{"formula": "Al1 O3 Sc1", "sg": "R3c, #161", "xc": "r2SCAN", "remark": "doubtful: it includes the strain energy of another functional's geometry", "E_form [eV atom⁻¹]": -3.57}
{"formula": "Bi3SbAs2Se3Te6", "case": "sheet", "xc": "r2SCAN", "E_form [eV atom⁻¹]": -0.14}
{"formula": "SiGeS2Se2", "sg": "P21/m", "xc": "r2SCAN", "remark": "doubtful: it includes the strain energy of another functional's geometry", "E_form [eV atom⁻¹]": -0.31}
{"formula": "hexagonal MoTe₂", "case": "atomically thin sheet, 1-layer", "xc": "rev-vdW-DF2", "E_form [eV atom⁻¹]": -0.17}
{"formula": "As5 Au4 P1", "sg": "Cm, #8", "xc": "SCAN", "remark": "doubtful: it includes the strain energy of another functional's geometry", "E_form [eV atom⁻¹]": -0.08}
{"formula": "K2Bi3Pb", "sg": "R-3m", "xc": "PBEsol", "remark": "doubtful: the k-mesh, or the interpolation on it, may be too coarse", "E_form [eV atom⁻¹]": -0.33}
{"formula": "Mo1 S4 Zr1", "sg": "Pmmn, #59", "xc": "LDA", "remark": "doubtful: it includes the strain energy of another functional's geometry", "E_form [eV atom⁻¹]": -1.30}
{"formula": "Al8 Co1 Cu2 Ru1", "sg": "I4/mmm, #139", "xc": "PBE", "remark": "doubtful: it includes the strain energy of another functional's geometry", "E_form [eV atom⁻¹]": -0.23}
{"formula": "Ni1 P2 Se6 Sn1", "sg": "C2, #5", "case": "atomically thin sheet, 1-layer", "xc": "PBEsol", "remark": "doubtful: it includes the strain energy of another functional's geometry", "E_form [eV atom⁻¹]": -0.12}
{"formula": "NiSO", "sg": "R3m", "xc": "PBE+D2", "remark": "doubtful: it includes the strain energy of another functional's geometry", "E_form [eV atom⁻¹]": -0.34}
{"formula": "S3 Sb4 Te3", "case": "atomically thin sheet", "xc": "r2SCAN", "remark": "doubtful: it includes the strain energy of another functional's geometry", "E_form [eV atom⁻¹]": -0.12}
{"formula": "Hg1 S4 Sn1 Zn1", "sg": "I4̄, #82", "xc": "PBEsol", "E_form [eV atom⁻¹]": -0.45}
{"formula": "Ge1 O8 Si1 Sn2", "sg": "Pm, #6", "xc": "PBE", "E_form [eV atom⁻¹]": -1.65}
{"formula": "F8 Mg1 Zn3", "sg": "Immm, #71", "xc": "SevenNet-l3i5+D3(BJ) (machine-learned potential)", "E_form [eV atom⁻¹]": -2.66}
{"formula": "Ge2 Sb1 Sc1 Se5", "sg": "P3m1, #156", "xc": "r2SCAN+rVV10", "remark": "doubtful: it includes the strain energy of another functional's geometry", "E_form [eV atom⁻¹]": -0.68}
{"formula": "rocksalt HfN", "sg": "Fm3̄m, #225", "xc": "PBEsol", "E_form [eV atom⁻¹]": -1.88, "experiment": "formation enthalpy -88.2 kcal/mol (B1, 298 K)"}